Simulation summary

* InAl4P3As2 (space group R3m): GFN1-xTB (tight binding) bulk modulus B0 67 GPa
* Ni5Mg (space group No. 65): PBEsol bulk modulus B0 173 GPa